DFT results

## CdHgZn<sub>2</sub>Se<sub>4</sub> in P-42m, applied [110]–[001] shear of +4.5%
DFT (r2SCAN) results
computed min. direct gap: 0.755 eV

## Pb<sub>3</sub>Se<sub>2</sub>Te in C2/c
AM05 results
computed min. direct gap: 0.488 eV